Computed values

Calculations on hexagonal MoC (space group P63/mmc, No. 194) with r2SCAN yield a formation energy from the elements of -0.05 eV atom⁻¹. As measured, MoC (phase not stated) has a formation enthalpy of -2 kcal/mol, or -0.0434 eV/atom (298 K).
With r2SCAN+D3(BJ), we obtain for hexagonal Al2NP (space group P-6m2, No. 187) (remark: doubtful: the gap is so narrow that the bands may be crossed or inverted) a calculated direct gap E_g,dir of 0.043 eV.
Calculations on hexagonal Sn6SiO8 (space group P63mc, No. 186) (biaxially strained by -1.6% in the (0001) plane) with PBEsol (remark: doubtful) yield a harmonic average of the effective mass of holes over crystal directions of 1.141 m_0.
Calculations on cubic GaSb (biaxially strained by -1% in the (001) plane) with PBE yield an E_strain of 1.577 meV/atom and a mean in-plane normal stress in the tension-positive convention of -0.794 GPa.
Calculations on hexagonal BaVSe3 with PBE yield a magnetic moment of 0.18 μB/atom.
Calculations on B2 MgLa (-3% equibiaxial strain in (001), other strain components zero) with PET-OMAD-S (machine-learned potential) (remark: without LO-TO splitting) yield a highest Γ-point phonon frequency of 210 cm^-1.
With r2SCAN, we obtain for hexagonal TaNb5C6 (space group P-6, No. 174) (in the TaNb5N6 lattice) an electronic DOS in a window of about ±0.4 eV centered on the Fermi energy of 0.539 states/eV per atom.
With LAK, we obtain for PbGe4Se2Te3 (space group Cm) (remark: doubtful) a m_e* of 0.17 m_0.
With r2SCAN, we obtain for orthorhombic Gd2EuO3 (space group Imm2, No. 44) (+4.5% [100] uniaxial strain, lateral dimensions fixed) (remark: doubtful: the cells may be in different spin or electronic states, so their differences needn't come from the stated change) an electronic DOS in a window of about ±0.4 eV centered on the Fermi energy of 0.546 states/eV per atom and a highest spin magnetic moment among all atomic sites of 6.807 μB.
Calculations on tetragonal Mn2NCl (space group P-4m2, No. 115) with MACE-MPA-0 (machine-learned potential) yield a polycrystalline shear modulus in the Voigt-Reuss-Hill approximation of 20.80 GPa, a Young's modulus (Voigt–Reuss–Hill average) of 56.73 GPa, a C11 of 120.6 GPa, a C12 of 37.16 GPa, a C13 of 34.95 GPa and a C33 of 177.2 GPa.
With PBEsol, we obtain for rhombohedral Zn2SSe (space group R3m, No. 160) a volume per atom of 20.8 Å³/atom.
With r2SCAN, we obtain for SnP (space group I4mm) (remark: doubtful: it includes the strain energy of another functional's geometry) a total-energy difference E − E_P-3m1 of -20.37 meV/atom.
Calculations on monoclinic W2SSe3 (space group P2/m, No. 10) (biaxially strained by +2% in the (001) plane) with PBE+D3(BJ) yield a longest S bond length in the first coordination shell of 2.427 Å and a strain component in the direction normal to (001) of -0.735 %.
Calculations on ZrSi5N8 (space group I-4) (+1.6% uniaxial strain along [100]) with GFN1-xTB (tight binding) yield a volume per atom of 11.0 Å³/atom.
Calculations on kesterite-type Cu2ZnSnS4 (+2% equibiaxial strain in (001), other strain components zero) with PBEsol yield a nearest-neighbor distance averaged over all atoms of 2.338 Å, a d_min(Cu–first shell) of 2.312 Å and a longest Cu bond length in the first coordination shell of 2.316 Å.
Calculations on trigonal ZrTa2C3 (space group P-3m1, No. 164) with PBEsol yield an electronic DOS in a window of about ±0.2 eV centered on the Fermi energy of 0.287 states/eV per atom.